Calculated properties

compound, case, theory, remark, result
CH3CHCHC adsorbed on Ni/Si-terminated NiSi(010) (axes b < a < c), -, optB88-vdW//rev-vdW-DF2, the same calculation in rev-vdW-DF2 missed its lab check, ΔEf [CH4(g)/H2(g) reference] 2.96 eV
F dopant at the O site of amorphous In-Zn-O with cation ratio In:Zn = 1:1, "O site with Zn–O = 1.93 Å and In–O = 2.11, 2.13, 2.62 Å before defect formation, EF = E_CBM, chemical potentials from ½F2 and ½O2", HSE06 (relaxed in HSE06), a learned potential made the glass; not checked against measurements; one site in one model, formation energy of the defect in the +1 charge state -1.11 eV; formation energy of the defect in the -1 charge state 1.70 eV